{"formula": "K4RhSbCl12", "sg": "P4/mmm, tetragonal", "xc": "r²SCAN+rVV10", "mean Bader basin volume V_Bader of K [Å3]": 21.5, "mean Bader basin volume V_Bader of Rh [Å3]": 13.1, "mean Bader basin volume V_Bader of Sb [Å3]": 12.1, "mean Bader basin volume V_Bader of Cl [Å3]": 29.5}
{"formula": "CsInP2Se7", "sg": "C2, monoclinic", "xc": "r²SCAN+rVV10", "ΔE_f [eV/atom]": -0.50}
{"formula": "NaBiWTeO8", "sg": "I-4, tetragonal", "xc": "r²SCAN shifted to the HSE06 gap + SOC", "static refractive index n(0)": 2.12, "high-frequency dielectric constant ε_∞": 4.51, "index of refraction n for 589 nm light": 2.20, "birefringence Δn at long wavelengths": 0.025, "birefringence at 589 nm": 0.026, "Abbe value": 21}
{"formula": "Sc5Sb4Te", "sg": "I4/m, tetragonal", "xc": "r²SCAN+rVV10", "plasma frequency [eV]": 3.16, "root mean square (RMS) electron velocity on the Fermi surface [×10⁵ m/s]": 6.15, "interconnect figure of merit ρλ [×10⁻¹⁶ Ω m²]": 30.7, "ω_p,min [eV]": 3.12, "maximum plasma energy ħω_p [eV]": 3.25, "ρλ along the most favorable axis [×10⁻¹⁶ Ω m²]": 29.0}
{"formula": "YScMg2", "sg": "P4/mmm, tetragonal", "xc": "DFT-r2SCAN", "average net Bader charge per Y atom [e]": 1.00, "average net Bader charge per Sc atom [e]": 0.88, "average net Bader charge per Mg atom [e]": -0.94}
{"formula": "Ba2MgRh4Sn3", "sg": "P-4m2, tetragonal", "xc": "DFT-r2SCAN", "computed SOC-corrected band gap [eV]": 0.00}
{"formula": "Ag2PSe3 (silver hexaselenohypodiphosphate)", "sg": "P2_12_12_1, orthorhombic", "xc": "DFT-r2SCAN", "a-axis hole mass m_h,a [m_e]": 0.93, "hole effective mass along c [m_e]": 3.0, "hole effective mass along the b axis [m_e]": 4.5}
{"formula": "CaAgZnAl", "sg": "F-43m, cubic", "xc": "DFT-r2SCAN", "electronic DOS at the Fermi energy [per eV per atom]": 0.32}